Crystal & Space group & System & Functional & Surface energy σ [J m-2] \\
\hline
VCr & Cmmm & (010) surface plane, 10.4 Å film & r2SCAN meta-GGA & 2.97 \\